First-principles data

With rev-vdW-DF2, we obtain for SiH2OCH3 adsorbed on Si-terminated ZrSi2(021) (axes c < a < b) a net QTAIM charge on the adsorbate of -0.26 e, a work function shift on adsorption at 1 adsorbate per 0.92 nm² of -0.76 eV and a highest harmonic vibrational frequency of the adsorbate of 3012 cm⁻¹. Calculations on Sn_Mo in the outermost atomic layer of Mo(111) with rev-vdW-DF2 (remark: this method missed its lab check on pure metals) yield a substitutional defect formation energy with chemical potentials from solid α-Sn and solid Mo of -1.88 eV and an E_seg (vs. equivalent site 5.2 Å deep, negative when this site is preferred) of -2.97 eV. With rev-vdW-DF2, we obtain for VO(OiPr)3 adsorbed on bare Cu(111) (coverage 0.67 per nm², intact) a d_min(O_ads-Cu_surf) of 2.29 angstrom. With LDA, we obtain for wurtzite GaN containing 33.3 at.% yttrium relative to total cations ((0001) film with εxx = εyy = -2% in the film plane, one Ga32Y16N48 SQS supercell, all dipoles reversed together via the layered hexagonal structure) (remark: not checked against measurements) a polarisation switching barrier of 403.9 meV per formula unit and a total energy change on polarization reversal with the dopant configuration frozen of 1.3 meV per formula unit.